1. neutral complex [Co(C6H5O7)(H2O)3] in water, octahedral, singlet, ligand bound by 1 alcohol O and 2 carboxyl O, protonated at carboxyl O; ligand, in any protonation state: citrate: B3LYP-D4/C-PCM with no outer waters bond length from Co to the ligand's alcohol O 1.842 Å, shortest Co–O(carboxyl) bond length 1.869 Å, longest Co–O(carboxyl) bond length 1.874 Å, length of the shortest Co–OH₂ bond 1.965 Å, maximum Co–O distance to coordinated water 1.985 Å
2. [Co(C4H4O6)(H2O)4]⁺ cation in water, octahedral, singlet, ligand bound by 1 alcohol O and 1 carboxyl O, protonated at alcohol O and carboxyl O; ligand, in any protonation state: L-tartrate: B3LYP-D4/C-PCM with no outer waters bond length from Co to the ligand's alcohol O 1.840 Å, Co–O(carboxyl) bond length 1.866 Å, length of the shortest Co–OH₂ bond 1.920 Å, maximum Co–O distance to coordinated water 1.978 Å